First-principles data

Crystal	Symmetry	Case	Theory	Remark	Result
bare Mo(110)	-	C atom (in C8H10O2Ru; bonded to 3 C and Ru; one of 2 alike) of the adsorbed product of the step Ru(dmbd)(CO)3 → Ru(dmbd)(CO)2* + CO* (dmbd = 2,3-dimethylbutadiene), coverage 0.89 per nm²	r2SCAN ΔSCF on r2SCAN+rVV10 geometries	not checked against measurements; the product may have lower forms	initial-state part of the C 1s shift (relative to C bonded to 3 C and Ru in gaseous Ru(dmbd)(CO)3, after adding the adsorbate-free surface's work function) 0.31 eV
hydroxyl-terminated wurtzite ZnO(0001) with bridging OH at a surface density of 5.6 nm⁻²	-	C atom (in C2H3O2; bonded to 2 O and C) of reacted acetic acid (split into C2H3O2 (on Zn) and H (on O)), coverage = 0.92/nm2	r2SCAN ΔSCF on r2SCAN+rVV10 geometries	not checked against measurements; the slab has an unscreened polarization field; other products may be lower	C 1s chemical shift in the initial-state approximation, referenced to carbon bonded to 2 O and one C in the free AcOH molecule -1.30 eV
pristine Ru(0001)	-	C atom (in C14H17Ru; bonded to H, 2 C and Ru; one of 5 alike) of the adsorbed product of the step Ru(EtCp)2 → C14H17Ru* + H* (Ru(EtCp)2 dissociates at a C-H bond of an ethyl's CH3), coverage = 0.99/nm2	r2SCAN ΔSCF on r2SCAN+rVV10 geometries	not checked against measurements; the product may have lower forms	initial-state part of the C 1s shift (relative to C bonded to H, 2 C and Ru in gaseous Ru(EtCp)2, 1.43, 1.43 and 2.18 Å from its heavy neighbours, after adding the adsorbate-free surface's work function) 2.25 eV
pristine Cu(111)	-	C atom (in C3H9GeO3; bonded to 3 H and O; one of 3 alike) of reacted Ge(OMe)4 (split into C3H9GeO3 (on Cu) and CH3O (on Cu)), coverage = 1.14/nm2	r2SCAN ΔSCF on r2SCAN+rVV10 geometries	not checked against measurements; other products may be lower	initial-state part of the C 1s shift (relative to C bonded to 3 H and O in gaseous Ge(OMe)4, after adding the adsorbate-free surface's work function) 0.83 eV
pristine W(110)	-	C atom (in C5H15N2Si; bonded to 3 H and N; one of 4 alike) of reacted SiMe2(NMe2)2 (split into C5H15N2Si (on W) and CH3 (on W)), coverage = 0.88/nm2	r2SCAN ΔSCF on r2SCAN+rVV10 geometries	not checked against measurements; other products may be lower	initial-state part of the C 1s shift (relative to C bonded to 3 H and N in gaseous SiMe2(NMe2)2, after adding the adsorbate-free surface's work function) 1.49 eV
monoclinic ZrO2	P21/c	C on O's site next to Ge on Zr's site, charge +2, on the O site with 3 Zr at 2.05 to 2.16 Å, atom: C with 2 O at 1.28 to 1.29 Å and 1 Ge at 1.94 Å, part of the defect	r2SCAN ΔSCF	such values missed their lab check	initial-state term of ΔE_B(C 1s) (reference: interstitial C, defect charge +4) -2.71 eV
bare β-Ga2O3(010)	-	C atom (in C5HF6O2; bonded to O and 2 C) of reacted hexafluoroacetylacetone (enol) (split into C5HF6O2 (on Ga and O) and H (on O)), coverage 0.73 per nm²	r2SCAN ΔSCF on r2SCAN+rVV10 geometries	not checked against measurements; the surface is metastable, as it has a lower form; other products may be lower	initial-state part of the C 1s shift (relative to C bonded to O and 2 C in gaseous Hhfac, 1.31, 1.36 and 1.52 Å from its heavy neighbours) 0.27 eV
bare Ir(111)	-	C atom (in C3H9AlN; bonded to 3 H and N; one of 3 alike) of reacted AlH3(NMe3) (split into C3H9AlN (on Ir) and 3 × H (on Ir)), coverage 0.98 per nm²	r2SCAN ΔSCF on r2SCAN+rVV10 geometries	not checked against measurements; other products may be lower	initial-state part of the C 1s shift (relative to C bonded to 3 H and N in gaseous AlH3(NMe3), after adding the adsorbate-free surface's work function) 2.72 eV
bare TiN(100)	-	C atom (bonded to 2 O and C, and to N of the surface) of intact adsorbed tBuCOOH, coverage 0.86 per nm²	r2SCAN ΔSCF on r2SCAN+rVV10 geometries	not checked against measurements; at best metastable, as a reacted form is lower	initial-state part of the C 1s shift (relative to C bonded to 2 O and C in gaseous tBuCOOH, after adding the adsorbate-free surface's work function) -0.20 eV
bare, unpassivated (0001) surface of the α polymorph of Al₂O₃	-	C atom (bonded to H and 3 F) of intact adsorbed CHF3, coverage = 0.73/nm2	r2SCAN ΔSCF on r2SCAN+rVV10 geometries	not checked against measurements	initial-state part of the C 1s shift (relative to C bonded to H and 3 F in gaseous CHF3) 0.59 eV
F-terminated Si(100)-(2×1) (one F per dimer atom)	-	C atom (in C7H5CoO2; bonded to O and Co) of reacted CoCp(CO)2 (inserted into a surface Si-Si bond), coverage = 0.85/nm2	r2SCAN ΔSCF on r2SCAN+rVV10 geometries	not checked against measurements; other products may be lower	initial-state part of the C 1s shift (relative to C bonded to O and Co in gaseous CoCp(CO)2) 1.07 eV
bare CoSi2(111), ending in a Si-Co-Si trilayer	-	C atom (bonded to 3 H and Pt; 5.5 Å above the adsorbate-free surface's top heavy atom; one of 2 alike) of intact adsorbed Pt(MeCp)Me3, coverage 0.91 per nm²	r2SCAN ΔSCF on r2SCAN+rVV10 geometries	not checked against measurements	initial-state part of the C 1s shift (relative to C bonded to 3 H and Pt in gaseous Pt(MeCp)Me3, after adding the adsorbate-free surface's work function) 1.81 eV
HfO₂(1̄11) (monoclinic, fluorinated, F coverage 18.3 nm⁻²)	-	C atom (bonded to 2 O and C) of intact adsorbed acetic acid, coverage = 0.76/nm2	r2SCAN ΔSCF on r2SCAN+rVV10 geometries	not checked against measurements; the surface is metastable, as it has a lower form; a bond of the surface opens	C 1s chemical shift in the initial-state approximation, referenced to carbon bonded to 2 O and one C in the free AcOH molecule 2.60 eV
dried amorphous SiO2, with strained, exposed Si and 1.4 free OH per nm²	-	C atom (bonded to 2 O and C) of intact adsorbed EtCOOH, coverage 0.69 per nm²	r2SCAN ΔSCF on r2SCAN+rVV10 geometries	not checked against measurements; one small patch, and a learned potential made the glass; the surface is metastable, as it has a lower form; at best metastable, as a reacted form is lower	initial-state part of the C 1s shift (relative to C bonded to 2 O and C in gaseous EtCOOH) 2.19 eV
bare cubic TaN(100), distorted	-	C atom (bonded to H, 2 C and Hf; one of 5 alike) of intact adsorbed HfCp(NMe2)3, coverage 0.65 per nm²	r2SCAN ΔSCF on r2SCAN+rVV10 geometries	not checked against measurements; the thin slab distorts; the surface is metastable, as it has a lower form; the slab is probably too thin, so it may be 0.4 eV off; a bond of the surface opens	initial-state part of the C 1s shift (relative to C bonded to H, 2 C and Hf in gaseous HfCp(NMe2)3, after adding the adsorbate-free surface's work function) 0.32 eV
clean AlN(101̄0) surface	-	C atom (bonded to H and 2 C; C-C 1.39 Å) of intact adsorbed pyridine, coverage = 1.08/nm2	r2SCAN ΔSCF on r2SCAN+rVV10 geometries	not checked against measurements	initial-state part of the C 1s shift (relative to C bonded to H and 2 C in gaseous pyridine, 1.39 and 1.39 Å from its heavy neighbours) 1.64 eV
pristine Co(0001)	-	C atom (in C3H7ClSi; bonded to 3 H and C) of reacted Si(nPr)Cl3 (split into C3H7ClSi (on Co) and 2 × Cl (on Co)), coverage = 1.19/nm2	r2SCAN ΔSCF on r2SCAN+rVV10 geometries	not checked against measurements; other products may be lower	initial-state part of the C 1s shift (relative to C bonded to 3 H and C in gaseous Si(nPr)Cl3, after adding the adsorbate-free surface's work function) 0.31 eV
clean NiAl(110) surface	-	C atom (bonded to 3 H and C) of intact adsorbed EtCOOH, coverage = 1.08/nm2	r2SCAN ΔSCF on r2SCAN+rVV10 geometries	not checked against measurements	initial-state part of the C 1s shift (relative to C bonded to 3 H and C in gaseous EtCOOH, after adding the adsorbate-free surface's work function) 1.21 eV
Si₀.₅Ge₀.₅(100)-(2×1) slab whose dimer atoms each carry one H	-	C atom (in C4F6; bonded to 2 C and F; one of 2 alike) of reacted hexafluorobutadiene (inserted into a surface Ge-Si bond), coverage = 0.82/nm2	r2SCAN ΔSCF on r2SCAN+rVV10 geometries	not checked against measurements; one random arrangement of the alloy; other products may be lower	initial-state part of the C 1s shift (relative to C bonded to 2 C and F in gaseous C4F6) -0.26 eV